Formula; Symmetry; System; Functional; Calculated band gap [eV]; measured
ScCuZnP2; P3m1; -; HSE06; 0.5; -
hexagonal LaNb3O6; P6322, hexagonal; -; G0W0 with spin-orbit coupling; 2.2; -
rhombohedral CaGdCoNi3; R3m, rhombohedral; -; r2SCAN; 0.0; -
Li2Cu6Ti3GeO12; P-1; -; r2SCAN+U; 1.9; -
rhombohedral TiVO3; R-3, rhombohedral; -; r2SCANh; 1.4; -
tetragonal LiVN2; I-42d, tetragonal; -; HSE06; 2.3; -
rhombohedral gallium trifluoride; -; nonmagnetic calculation; r2SCAN; 6.1; GaF3 (R-3c): band gap 9.8 eV
TaNb5InSb; P4mm; -; r2SCAN; 0.0; -
orthorhombic PbSn7O16; Fmmm, orthorhombic; -; HSE06; 2.4; -
monoclinic Ba4ZrAs4; P21/c, monoclinic; -; HSE06; 1.5; -
orthorhombic TlBaVO4; Pnma, orthorhombic; -; HSE06; 4.7; -
orthorhombic VCr2C2; Cmcm, orthorhombic; -; HSE06; 0.0; -
tetragonal ScAl7P8; P-4m2, tetragonal; -; r2SCANh; 2.2; -
Zn3AsP; Pmm2; -; HSE06; 0.0; -
monoclinic ordered Rb0.5K0.5Sn0.5Si1.5As3; C2/c, monoclinic; -; r2SCAN; 0.8; -
TlLaO3; Pnma; -; HSE06; 1.9; -